First-principles data

Formula; Space group; Case; Functional; Result; experimental value
trigonal Al2Ga4As5Sb; P3m1, trigonal; Ge_As (site 2 of 5), 1-in-15 replacement; PBE; "lattice constant a 4.097 Å; lattice parameter c 20.46 Å; doped-site bond distance d_avg, averaged over the 4 nearest neighbours 2.461 Å; lattice volume change on a per-atom basis -0.164 %"; -
C40 NbSi2; P6222; (0001) surface, 11.0 Å film; RPBE; work function 3.94 eV; NbSi2 (P6222): work function 4.2 eV